When CsVOF3 in #55 (300 K) is calculated with r2SCAN+U, the phonon thermal conductivity κph in grains of size 100 nm is 1.2 W/mK, the lattice thermal diffusivity αL is 0.62 mm²/s and the heat-capacity-weighted mean anharmonic linewidth relative to frequency (%) is 4.7.
We ran r2SCAN on Ba3Ta6Si4O26 in #189 (300 K) and found that its phonon thermal conductivity κph in grains of size 100 nm is 2.3 W/mK and its heat-capacity-weighted mean anharmonic linewidth relative to frequency (%) is 2.8.
We ran r2SCAN on Li2B10H10 in P6422 (at 300 K) and found that its phonon thermal conductivity κph in grains of size 100 nm is 1.2 W/mK and its heat-capacity-weighted mean anharmonic linewidth relative to frequency (%) is 2.9.
When strontianite (strontium carbonate) (600 K) is calculated with r2SCAN, the phonon thermal conductivity κph in grains of size 100 nm is 1.8 W/mK and the heat-capacity-weighted mean anharmonic linewidth relative to frequency (%) is 3.9.